formula, system, theory, remark, result
β-Ga2O3, "S-C pair (S_O–C_O), charge +1, spin 1/2, on the O site with 3 Ga at a mean 1.91 Å and the O site with 3 Ga at a mean 1.91 Å, about C1 symmetry, nucleus: Ga with 3 O at 1.80 to 1.82 Å and 1 S at 2.23 Å, 3.14 Å from the atom with the most spin", r2SCAN on HSE06 geometries, this charge is never the stable one, ⁶⁹Ga quadrupolar coupling constant C_Q 27.9 MHz; site spin magnetisation (Voronoi-cell integration) 0.009 electrons
gaseous GeCl4(py), name: tetrachloro(pyridine)germanium, G0W0@ωB97X-D3(BJ)//ωB97X-D3(BJ), -, "binding energy of the occupied level numbered 7 from the HOMO, degenerate sets counted once 12.1 eV; binding energy of the occupied level numbered 8 from the HOMO, degenerate sets counted once 12.3 eV; binding energy of the occupied level numbered 9 from the HOMO, degenerate sets counted once 13.5 eV; binding energy of the occupied level numbered 10 from the HOMO, degenerate sets counted once 13.9 eV; binding energy of the occupied level numbered 11 from the HOMO, degenerate sets counted once 14.1 eV; binding energy of the occupied level numbered 12 from the HOMO, degenerate sets counted once 14.7 eV"